## substrate-free film of 6 cation layers cut parallel to (0001) from a wurtzite-type GaN crystal (P63mc), 2×2 lateral cell of 35 Å², positive face decorated with OH⁻ and negative face with H⁺, 2 per face per cell
r²SCAN+rVV10 results
remark: not checked against measurements
spacing between cation layers 1 and 2 (counted from the polarization's positive face): 2.693 Å
spacing between cation layers 2 and 3 (counted from the polarization's positive face): 2.573 Å
spacing between cation layers 3 and 4 (counted from the polarization's positive face): 2.578 Å
spacing between cation layers 4 and 5 (counted from the polarization's positive face): 2.577 Å
spacing between cation layers 5 and 6 (counted from the polarization's positive face): 2.582 Å

## suspended 6-cation-layer-thick membrane cut parallel to the (010) plane of polar orthorhombic HfO₂ (Pmn2_1), H₂O adsorbed on both surfaces at 1 per 26 Å² each, indexed to lattice parameters 3.4, 5.1 and 3.8 Å
r²SCAN+rVV10 results
remark: not checked against measurements
spacing between cation layers 1 and 2 (counted from the surface, mean of both faces): 2.457 Å
spacing between cation layers 2 and 3 (counted from the surface, mean of both faces): 2.693 Å
spacing between cation layers 3 and 4 (counted from the surface, mean of both faces): 2.437 Å

## a free-standing (100) film of 8 cation layers cut from rock salt (Fm-3m) ZnO, 2×2 cell, with 2 H2O taken up on each face per 36 Å² cell
r²SCAN+rVV10 results
remark: not checked against measurements
spacing between cation layers 1 and 2 (counted from the surface, mean of both faces): 2.127 Å
spacing between cation layers 2 and 3 (counted from the surface, mean of both faces): 2.135 Å
spacing between cation layers 3 and 4 (counted from the surface, mean of both faces): 2.127 Å
spacing between cation layers 4 and 5 (counted from the surface, mean of both faces): 2.127 Å

## unsupported ultrathin film of alpha-phase Al₂O₃ (corundum, R3̄c) consisting of 12 cation layers parallel to (101̄0), indexing cell: 4.8 × 4.8 × 13.0 Å, surface substitution: O → 2 Cl, count on each face: 2 per 62 Å² cell
r²SCAN+rVV10 results
remark: not checked against measurements
spacing between cation layers 1 and 2 (counted from the surface, mean of both faces): 1.499 Å
spacing between cation layers 2 and 3 (counted from the surface, mean of both faces): 1.386 Å
spacing between cation layers 3 and 4 (counted from the surface, mean of both faces): 1.362 Å
spacing between cation layers 4 and 5 (counted from the surface, mean of both faces): 1.382 Å
spacing between cation layers 5 and 6 (counted from the surface, mean of both faces): 1.363 Å
spacing between cation layers 6 and 7 (counted from the surface, mean of both faces): 1.378 Å